* CSi3 (R3m), phosphorus at the silicon position (next to 1 C), 1 of 21 replaced: SevenNet-l3i5 (machine-learned potential) substitution energy -0.3 eV
* TaWMoN3 (tantalum tungsten molybdenum nitride) (P3m1), niobium at the tantalum position, 1 of 4 replaced: DFT-PBEsol substitution energy -0.2 eV
* rock-salt HfN (Fm-3m), C substituting for N, 1 in 16: DFT-PBE substitution energy 1.0 eV
* ordered MoS1.5Se0.5 (P3m1), arsenic at the sulfur position (site 1 of 3), 1 of 12 replaced: PET-OMAD-S+D3(BJ) (machine-learned potential) substitution energy 1.6 eV
* MgHfSi2O7 (C2), aluminum at the silicon position, 1 of 6 replaced: DFT-r2SCAN (remark: doubtful: it includes the strain energy of another functional's geometry) substitution energy 2.5 eV
* LiAgTa2O6 (R3), Cu substituting for Ag, 1 in 4: DFT-PBEsol (remark: doubtful) substitution energy -0.1 eV
* Ga3PAsSb (P3m1), selenium at the antimony position, 1 of 4 replaced: SevenNet-0 (machine-learned potential) substitution energy -1.1 eV
* Sc3AlN4 (Pm-3m), Si substituting for N (next to 6 Sc), 1 in 16: DFT-PBE substitution energy 7.9 eV
* In3P2Sb (P3m1), As substituting for P (site 1 of 2), 1 in 8: MACE-MPA-0+D3(BJ) (machine-learned potential) substitution energy -0.1 eV
* InGaZnO4 (indium gallium zinc oxide) (R3m), tin at the gallium position, 1 of 4 replaced: AM05 (remark: doubtful: it includes the strain energy of another functional's geometry) substitution energy 2.2 eV
* cubic Laves phase LuAl2, strontium at the lutetium position, 1 of 8 replaced: DFT-r2SCAN substitution energy 1.3 eV
* AgAlTe2 (R-3m), Bi substituting for Te, 1 in 14: DFT-PBEsol substitution energy 1.1 eV
* SnGeSe2 (Pmn21), As substituting for Se (next to 3 Ge), 1 in 16: rVV10 substitution energy 1.3 eV
* WSTe (P-3m1), arsenic at the tellurium position, at a (0001) biaxial strain of -2.25% (ordered structure's axes), site fraction 1/8: PBE+D3(BJ) substitution energy 0.2 eV
* LiFeO2 (lithium iron oxide) (I4_1/amd), zinc at the iron position, 1 of 8 replaced: DFT-PBEsol substitution energy -0.5 eV
* phosgenite-type Pb2CO3Br2, chlorine at the bromine position (13-fold site), 1 of 8 replaced: MACE-MPA-0 (machine-learned potential) substitution energy -0.3 eV
* Zn6S5Se (P3m1), B substituting for Zn (site 2 of 6), 1 in 18: DFT-PBE substitution energy 3.4 eV
* Cu2CdSiSe4 (I-4), indium at the cadmium position, 1 of 4 replaced: DFT-PBEsol substitution energy 1.0 eV
* HfSiS (P4/nmm), lead at the hafnium position, (001)-oriented, in-plane biaxial strain of -1%, 1 of 8 sites doped: DFT-PBEsol substitution energy 5.1 eV
* Sc2In2GaN5 (scandium indium gallium nitride) (Cm), sulfur at the nitrogen position (site 4 of 5), 1 of 15 replaced: SevenNet-0 (machine-learned potential) substitution energy 0.6 eV
* LiC6 (Cmmm), O substituting for C, 1 in 24: PBE+D3 (remark: doubtful: it includes the strain energy of another functional's geometry) substitution energy 2.0 eV
* Zr4CN3 (Cmmm), S substituting for N (site 2 of 2), 1 in 12: MACE-MPA-0 (machine-learned potential) substitution energy 1.4 eV
* intermetallic Li6PtPb2 (P-62m), antimony at the lead position, 1 of 6 replaced: DFT-PBEsol (remark: doubtful) substitution energy -0.8 eV
* HfSnS3Se (P3m1), arsenic at the sulfur position (site 2 of 3), 1 of 12 replaced: SevenNet-l3i5+D3(BJ) (machine-learned potential) substitution energy 2.4 eV
* Hf2TiVN4 (hafnium titanium vanadium nitride) (P2/m), bismuth at the vanadium position, 1 of 4 replaced: DFT-r2SCAN (remark: doubtful: it includes the strain energy of another functional's geometry) substitution energy 7.4 eV
* Ge3Si3N8 (Cc), Al substituting for Ge (site 1 of 3), 1 in 6: SevenNet-0+D3(BJ) (machine-learned potential) substitution energy -1.3 eV
* HfTi3O8 (Cm), N substituting for O (site 1 of 8), 1 in 24: DFT-r2SCAN substitution energy 5.5 eV
* HfZrS4 (P21/m), In substituting for Zr, 1 in 4: DFT-PBE (remark: doubtful: it includes the strain energy of another functional's geometry) substitution energy 4.7 eV
* MoZrS4 (molybdenum zirconium sulfide) (P-6m2), selenium at the sulfur position (next to 3 Mo), 1 of 16 replaced: rev-vdW-DF2 (remark: doubtful: it includes the strain energy of another functional's geometry) substitution energy 0.3 eV
* Ba2ZrSnO6 (Fm-3m), N substituting for O, 1 in 24: r2SCAN+rVV10 (remark: doubtful: it includes the strain energy of another functional's geometry) substitution energy 5.6 eV
* In2AlAsSb2 (P3m1), germanium at the indium position (next to 1 As and 3 Sb), at a (0001) biaxial strain of +2% (ordered structure's axes), site fraction 1/8: PET-OMat-S (machine-learned potential) substitution energy 0.5 eV
* ZnCdGeSiO6 (R3), gallium at the cadmium position, 1 of 4 replaced: PET-OMat-S (machine-learned potential) substitution energy 0.1 eV